First-principles data

Crystal; System; Functional; Remark; Result
InP (F-43m) with Si on 6.25% of the In sites (1.2×10²¹ cm⁻³); periodic array of neutral dopants, at the undoped r2SCAN+rVV10 lattice, no spin-orbit coupling; LAK on r²SCAN geometries; "the same calculation in HSE06 missed its lab check; the sampled k-points may miss some valleys"; "Fermi level above the valence band edge 2.293 eV; rise of the absorption edge 0.793 eV"
4H-SiC (P63mc) doped with antimony to 3.0×10²¹ cm⁻³ (6.25% of the silicon sites); periodically repeated neutral dopants, k site coordinated by 4 C, r2SCAN lattice constants of the pristine host, site symmetry 3m, no SOC; HSE06 on r²SCAN geometries; "this method missed its lab check; another form is close in energy, and other methods may prefer it; the Fermi level is uncertain"; Fermi level above the valence band edge 3.505 eV
GaN (P63mc) with S on 2.78% of the N sites (1.2×10²¹ cm⁻³); periodic array of neutral dopants, at the undoped r2SCAN lattice, no spin-orbit coupling; HSE06 on r²SCAN geometries; this method missed its lab check; "Fermi level above the valence band edge 4.457 eV; rise of the absorption edge 1.457 eV; optical effective mass of the electrons 0.441 m_e; unscreened plasma energy 1.95 eV"
monoclinic β polymorph of Ga2O3 (C2/m) with O-site Cl doping (site fraction 2.78%, dopant density 1.6×10²¹/cm³); periodic supercell, dopant charge state q = 0, site next to 3 Ga (1 on tetrahedral sites), undoped r2SCAN cell parameters, site point group m, SOC not included; LAK on r²SCAN geometries; the same calculation in HSE06 missed its lab check; "Fermi level above the valence band edge 4.589 eV; rise of the absorption edge 1.357 eV; optical effective mass of the electrons 0.487 m_e; unscreened plasma energy 2.12 eV"
In2O3:Si (Ia-3, 6.25% of In sites, [Si] = 1.9×10²¹ cm⁻³); periodic supercell, dopant charge state q = 0, site next to 6 O, undoped r2SCAN cell parameters, site point group -3, SOC not included; TASK on r²SCAN geometries; "the same calculation in HSE06 missed its lab check; another form is close in energy, and other methods may prefer it"; "Fermi level above the valence band edge 4.061 eV; rise of the absorption edge 1.426 eV; optical effective mass of the electrons 0.475 m_e; unscreened plasma energy 2.35 eV"
ZnO (P63mc) with Al on 2.78% of the Zn sites (1.2×10²¹ cm⁻³); periodic array of neutral dopants, at the undoped r2SCAN lattice, no spin-orbit coupling; r²SCAN; the same calculation in HSE06 missed its lab check; "Fermi level above the valence band edge 2.424 eV; rise of the absorption edge 1.329 eV; optical effective mass of the electrons 0.472 m_e; unscreened plasma energy 1.85 eV"
O-doped GaN (P63mc, 2.78% of N sites substituted, 1.2×10²¹ cm⁻³); regularly spaced neutral dopants, constrained to the pristine r2SCAN cell, no SO coupling; HSE06 on r²SCAN geometries; this method missed its lab check; "Fermi level above the valence band edge 4.272 eV; rise of the absorption edge 1.273 eV; optical effective mass of the electrons 0.440 m_e; unscreened plasma energy 1.96 eV"
GaAs (space group F-43m) doped with 6.9×10²⁰ cm⁻³ Se occupying 3.12% of the As sublattice; regularly spaced neutral dopants, constrained to the pristine r2SCAN cell, no SO coupling; r²SCAN; "the same calculation in HSE06 missed its lab check; the sampled k-points may miss some valleys"; "Fermi level above the valence band edge 1.651 eV; rise of the absorption edge 0.776 eV; optical effective mass of the electrons 0.204 m_e; unscreened plasma energy 2.15 eV"
SiC (polytype 4H, P63mc) with 7.6×10²⁰ cm⁻³ of As impurities at 1.56% occupancy of the C sublattice; periodically repeated neutral dopants, h site coordinated by 4 Si, r2SCAN lattice constants of the pristine host, site symmetry 3m, no SOC; HSE06 on r²SCAN geometries; "this method missed its lab check; another form is close in energy, and other methods may prefer it; the Fermi level is uncertain"; Fermi level above the valence band edge 3.310 eV
P6₃mc phase of ZnO with 1.39% of its zinc atoms replaced by germanium (5.9×10²⁰ cm⁻³); regularly spaced neutral dopants, constrained to the pristine r2SCAN cell, no SO coupling; TASK on r²SCAN geometries; the same calculation in HSE06 missed its lab check; "Fermi level above the valence band edge 3.085 eV; rise of the absorption edge 1.161 eV; optical effective mass of the electrons 0.461 m_e; unscreened plasma energy 1.87 eV"
InP (space group F-43m) doped with 7.3×10²⁰ cm⁻³ Te occupying 3.7% of the P sublattice; without spin-orbit coupling, r2SCAN+rVV10 cell size and shape kept as before doping, periodically spaced neutral dopants; HSE06 on r²SCAN geometries; "this method missed its lab check; the sampled k-points may miss some valleys"; "Fermi level above the valence band edge 2.382 eV; rise of the absorption edge 1.088 eV; optical effective mass of the electrons 0.271 m_e; unscreened plasma energy 1.92 eV"
Sn-doped InGaZnO4 (R3m, 4% of In sites, 4.9×10²⁰ cm⁻³); crystal with separate Ga and Zn layers, neutral dopants in a periodic supercell, undoped r2SCAN lattice parameters, without SOC; LAK on r²SCAN geometries; the same calculation in HSE06 missed its lab check; "Fermi level above the valence band edge 2.687 eV; rise of the absorption edge 0.712 eV; optical effective mass of the electrons 0.362 m_e; unscreened plasma energy 1.37 eV"
monoclinic β polymorph of Ga2O3 (C2/m) with Ga-site Sn doping (site fraction 8.33%, dopant density 3.2×10²¹/cm³); ordered neutral dopants, site CN = 6 (O neighbors), undoped-host lattice (r2SCAN), site sym. m, w/o SOC; r²SCAN; "the same calculation in HSE06 missed its lab check; the Fermi level is uncertain"; "Fermi level above the valence band edge 4.662 eV; rise of the absorption edge 1.712 eV"
P6₃mc phase of GaN with 2.08% of its nitrogen atoms replaced by oxygen (9.2×10²⁰ cm⁻³); regularly spaced neutral dopants, constrained to the pristine r2SCAN cell, no SO coupling; HSE06 on r²SCAN geometries; this method missed its lab check; "Fermi level above the valence band edge 4.164 eV; rise of the absorption edge 1.133 eV; optical effective mass of the electrons 0.405 m_e; unscreened plasma energy 1.76 eV"
GaN (P63mc) with O on 1.39% of the N sites (6.1×10²⁰ cm⁻³); periodic array of neutral dopants, at the undoped r2SCAN lattice, no spin-orbit coupling; TASK on r²SCAN geometries; the same calculation in HSE06 missed its lab check; "Fermi level above the valence band edge 3.830 eV; rise of the absorption edge 0.975 eV; optical effective mass of the electrons 0.368 m_e; unscreened plasma energy 1.51 eV"
Sn-doped InGaZnO4 (R3m, 6.25% of In sites, 7.7×10²⁰ cm⁻³); crystal with separate Ga and Zn layers, neutral dopants in a periodic supercell, undoped r2SCAN lattice parameters, without SOC; LAK on r²SCAN geometries; the same calculation in HSE06 missed its lab check; "Fermi level above the valence band edge 2.865 eV; rise of the absorption edge 0.896 eV; optical effective mass of the electrons 0.399 m_e; unscreened plasma energy 1.63 eV"
Si (Fd-3m) with Bi on 3.12% of the Si sites (1.5×10²¹ cm⁻³); periodic array of neutral dopants, at the undoped r2SCAN lattice, no spin-orbit coupling; LAK on r²SCAN geometries; the same calculation in HSE06 missed its lab check; "Fermi level above the valence band edge 1.378 eV; optical effective mass of the electrons 0.382 m_e; unscreened plasma energy 2.36 eV"
SiC (polytype 4H, P63mc) with 3.8×10²⁰ cm⁻³ of As impurities at 0.781% occupancy of the C sublattice; periodically repeated neutral dopants, h site coordinated by 4 Si, r2SCAN lattice constants of the pristine host, site symmetry 3m, no SOC; TASK on r²SCAN geometries; "the same calculation in HSE06 missed its lab check; another form is close in energy, and other methods may prefer it"; Fermi level above the valence band edge 3.060 eV
SiGe (space group F-43m) doped with 2.2×10²⁰ cm⁻³ Bi occupying 0.926% of the Ge sublattice; chemically ordered alloy, periodic neutral impurities, r2SCAN lattice of the undoped host, spin-orbit coupling neglected; r²SCAN; the same calculation in HSE06 missed its lab check; "Fermi level above the valence band edge 0.858 eV; optical effective mass of the electrons 0.352 m_e; unscreened plasma energy 0.922 eV"
3C-SiC (F-43m) containing 1.8×10²¹ cm⁻³ of substitutional Bi_Si (3.7% of the Si sublattice); regularly spaced neutral dopants, constrained to the pristine r2SCAN cell, no SO coupling; LAK on r²SCAN geometries; the same calculation in HSE06 missed its lab check; "Fermi level above the valence band edge 2.755 eV; optical effective mass of the electrons 0.401 m_e; unscreened plasma energy 2.48 eV"
SiGe (F-43m) with Bi on 1.56% of the Si sites (3.7×10²⁰ cm⁻³); ordered alloy, periodic array of neutral dopants, at the undoped r2SCAN lattice, no spin-orbit coupling; HSE06 on r²SCAN geometries; this method missed its lab check; "Fermi level above the valence band edge 1.190 eV; optical effective mass of the electrons 0.340 m_e; unscreened plasma energy 1.22 eV"
4H-SiC (P63mc) doped with nitrogen to 1.0×10²¹ cm⁻³ (2.08% of the carbon sites); periodically repeated neutral dopants, k site coordinated by 4 Si, r2SCAN lattice constants of the pristine host, site symmetry 3m, no SOC; r²SCAN; "the same calculation in HSE06 missed its lab check; another form is close in energy, and other methods may prefer it"; "Fermi level above the valence band edge 2.911 eV; optical effective mass of the electrons 0.424 m_e; unscreened plasma energy 1.81 eV"
cubic In2O3 (space group Ia-3) in which F replaces 2.08% of the O atoms (9.5×10²⁰ cm⁻³); regularly spaced neutral dopants, constrained to the pristine r2SCAN cell, no SO coupling; HSE06 on r²SCAN geometries; this method missed its lab check; "Fermi level above the valence band edge 3.668 eV; rise of the absorption edge 1.094 eV; optical effective mass of the electrons 0.370 m_e; unscreened plasma energy 1.88 eV"
germanium-doped R3m InGaZnO4 with a dopant concentration of 1.4×10²¹ cm⁻³ (11.1% of the indium sites); crystal with separate Ga and Zn layers, neutral dopants in a periodic supercell, undoped r2SCAN lattice parameters, without SOC; HSE06 on r²SCAN geometries; this method missed its lab check; "Fermi level above the valence band edge 4.050 eV; rise of the absorption edge 1.067 eV; optical effective mass of the electrons 0.446 m_e; unscreened plasma energy 2.05 eV"